{"formula": "reaction Ru(C2H5)Cp(CO)2* → Ru(C2H5)(CO)2* + (Cp)* on Ru(0001) precovered with 3.8 NH per nm²", "case": "1.59 nm² cell", "xc": "RPBE//rev-vdW-DF2", "remark": "DFT didn't follow the whole path; the clean surface's value is doubtful; it binds differently on the clean surface", "energy of the transition state less that on the clean surface, both relative to the gas [eV]": 0.60}
{"formula": "the reaction H2O* → OH* + H* on Ir(111) precovered with 2.9 CH2CHCH2 per nm²", "case": "1.03 nm² cell", "xc": "RPBE//rev-vdW-DF2", "remark": "it binds differently on the clean surface", "energy of the transition state less that on the clean surface, both relative to the gas [eV]": 0.20}
{"formula": "reaction Rh(MeCp)(chd)* → Rh(MeCp)* + chd* on Rh(111) precovered with 5.7 NH per nm²", "case": "1.57 nm² cell, chd: 1,3-cyclohexadiene", "xc": "rev-vdW-DF2", "remark": "this method missed its lab check on clean surfaces' barriers; DFT didn't follow the whole path; it binds differently on the clean surface; the clean surface's value is doubtful", "energy of the transition state less that on the clean surface, both relative to the gas [eV]": 0.99}
{"formula": "the reaction HCHO* → CH2* + O* on Mo(110) precovered with 2.9 (CH3)3CN per nm²", "case": "1.75 nm² cell", "xc": "rev-vdW-DF2", "remark": "this method missed its lab check on clean surfaces' barriers; the clean surface's cell may differ in width", "energy of the transition state less that on the clean surface, both relative to the gas [eV]": 0.26}